{"compound": "Ba2Bi2O2Se3", "space_group": "#12", "system": "(010) surface, terminated by Se (out of Ba2Bi2O2Se3) over Ba2Bi2O2Se2 (out of Ba2Bi2O2Se3) and Ba2Bi2O2Se3, from the bulk band edges", "method": "HSE", "ionization energy [eV]": 5.3}
{"compound": "K3Ta2S11", "space_group": "#15", "system": "(100) surface, terminated by K over S and S", "method": "r²SCAN+rVV10", "tensile surface stress averaged over directions [N/m]": 0.1}